Simulation summary

According to PET-OMat-S (machine-learned potential), the point defect $\mathrm{Cd_{Pd}}$ (8-fold site) in In$_{3}$CuPd$_{4}$ in P4/mmm (1 of 16 replaced) has a substitutional energy of 1.5 eV.